Simulation summary

Hf2Co2Zn (space group Immm) by r²SCAN → volume 15 Å³ per atom
Na2Co(PO4)F (space group Pbcn) by r2SCAN+U → electrons per atom (filled shells, F 2p) 5.8, band centre from the valence band top (filled shells, F 2p) -3.69 eV
Ca2YPt3 (space group Cmmm) by r²SCAN → reflectance (450 nm) 53 %, reflectance (550 nm) 66 %, reflectance (633 nm) 72 %, reflectance (650 nm) 72 %
Li6Gd(BO3)3 (space group P21/c) by r2SCAN shifted to the HSE06 gap → refractive index at 589 nm (at 23° from c) 1.59, refractive index at 589 nm (along b) 1.64, refractive index at 589 nm (at 38° from a) 1.64